{"formula": "amorphous Si3N4 with NH2 and NH site densities of 4.3 and 4.3 nm⁻², respectively, vs. amorphous SiO2 with an OH site density of 4.1 nm⁻²", "case": "initial uptake of dicarbonyl(cyclopentadienyl)(ethyl)ruthenium with no inhibitor, precursor gas at 10 Pa", "xc": "transition-state theory on ωB97M-V//r2SCAN+rVV10 (no better than guessing on published processes)", "remark": "r2SCAN+rVV10 missed its lab check on sticking probabilities; first steps on ideal surfaces, not a film's selectivity; one patch of a glass that a learned potential made; the slab has a lower form; this approach missed its lab check on selectivity; uptake on SiO2 is rough", "log10(R_Si3N4/R_SiO2) for uptake at 150 °C": -7.1, "log10(R_Si3N4/R_SiO2) for uptake at 250 °C": -6.8}